Simulation summary

Formula	Case	Method	Remark	Passivation energy gain relative to 3 free H atoms (positive = bound), for charge 0 both with and without the added atoms [eV]	Dissociation energy into 3 free H atoms, Fermi level at midgap of Al₀.₂₅Ga₀.₇₅N [eV]	Binding energy relative to 3 atomic H (positive if bound), EF = E_VBM + Eg of Al₀.₂₅Ga₀.₇₅N [eV]
Ga vacancy with added 3 H near the interface of Si3N4 on the polar faces of Al0.25Ga0.75N	cation-polar (0001) Al₀.₂₅Ga₀.₇₅N/Si₃N₄ interface #1, site 3.2 Å into Al₀.₂₅Ga₀.₇₅N	hybrid DFT (HSE06)	one site in one model; not checked against measurements	14.09	13.84	8.83